Ga₃IrSc₈ (P6₃mc) by r2SCAN → E_f -0.66 eV atom⁻¹